Simulation summary

1. initially bare 4H-SiC(11-20), after adsorbing 29.8 O per nm², 1.07 nm² cell: rev-vdW-DF2//r2SCAN+rVV10 (remark: a rebuilt layer, which a real surface needn't reach; r2SCAN+rVV10 missed its lab check on level shifts) shift of the vacuum level from the unmodified surface (against the potential deep in the slab) 1.32 eV
2. interstitial B at the (011) twin boundary in C54 TiSi2, areal solute density 1/1.13 nm⁻², indices referred to a cell with a < b < c: r²SCAN (remark: not checked against measurements; the fracture surfaces are metastable; may depend strongly on the coverage) Rice-Wang change in the work of separation per solute atom (negative if embrittling) (solute at its most stable site on either fracture surface) -1.09 eV, change in the work of separation per area (solute at its most stable site on either fracture surface) -0.15 J/m², free-surface segregation energy from an interstitial site in bulk TiSi2 (negative if bound) (solute at its most stable site on either fracture surface) -1.18 eV
3. non-crystalline In–Ga–Zn oxide with [In]:[Ga]:[Zn] = 4:1:1, H atom (neighbours In at 1.87 Å (which has 5 O), In at 2.04 Å (4 O); nearest O at 2.60 and 2.70 Å; H at 2.28 Å) at an O vacancy holding two H (charge 0; as two H on metals; the missing O was bonded to 4 In; nearest metals In at 2.1 Å, In at 2.2 Å, In at 2.3 Å, In at 2.4 Å and Ga at 3.2 Å): r²SCAN (remark: such values missed their lab check, which had only other elements; a learned potential made the glass) quadrupole coupling C_Q of ²H 0.057 MHz, field-gradient asymmetry η 0.07
4. SrZrO3 perovskite (1 Ga replacing Zr, 1 H interstitial, 8-f.u. cell), most stable configuration found, fully relaxed, P1 symmetry, pseudocubic a ≤ b ≤ c, clamped single-domain values at 0 K: GGA-PBEsol (remark: the same calculation in r2SCAN+rVV10 missed its lab check; the cell is polar, so this may be a frozen ferroelectric's response) lowest principal static permittivity 29.8, middle principal static permittivity 32.1, highest principal static permittivity 42.3
5. O vacancy near the amorphous-Al2O3/bixbyite-In2O3(001) interface, 2.5 Å into the bixbyite In2O3 from interface 2, at a site bonded to 4 In, Fermi level at the VBM of bixbyite In2O3, against O2 molecules: HISS (remark: one site in one model; not checked against measurements) formation energy (charge +2) -2.23 eV, formation energy (charge +1) 1.19 eV, formation energy (charge 0) 4.65 eV
6. first-order saddle point along the gas-phase silylation pathway from Mo(CH2CHCH2)4 + Si2H6 to Mo(CH2CHCH2)3(SiH3) + SiH3CH2CHCH2, singlet pathway: ωB97X-D3(BJ) Mo-C distance (breaking bond) 2.56 Å, Mo-C Mayer bond order (breaking bond) 0.41, Si-Si distance (breaking bond) 2.78 Å, Si-Si Mayer bond order (breaking bond) 0.22, Mo-Si distance (forming bond) 2.66 Å, Mo-Si Mayer bond order (forming bond) 0.68
7. H_i defect in amorphous Sn-Zn oxide, cation ratio Sn:Zn = 1:1, avg. over sites: HSE (remark: a learned potential made the glass; probably too shallow; leaves out levels buried in the valence band, so may be too shallow) filled Kohn-Sham level of H relative to the conduction band minimum (charge -1) -1.83 eV
8. oxidative addition Mo(CH2CHCHCH2)2(g) + CH4(g) → MoH(CH2CHCHCH2)2(CH3)(g): PBE0-D3(BJ)//ωB97X-D3(BJ) (remark: the same calculation in ωB97M-V missed its lab check on activation energies; one step's saddle wasn't found in DFT) transition-state enthalpy at 298 K (relative to the separated reactants, singlet path, step 2 of 2) 12.5 kJ/mol